First-principles data

Ni(CO)4 adsorbed on Ni-terminated δ-Ni2Si(100) (axes b < a < c) precovered with 5.7 CH3 per nm², 1.05 nm² cell by rev-vdW-DF2 (remark: the layer rearranges into a higher form than its reference, and a lower one may exist; it may split as it lands) → shortest bond from adsorbate Ni to surface Ni 2.56 angstrom, shortest C–Ni bond length between adsorbate and surface 1.83 angstrom, max. Ni-C bond length (adsorbate) 1.99 angstrom, max. C-O bond length (adsorbate) 1.18 angstrom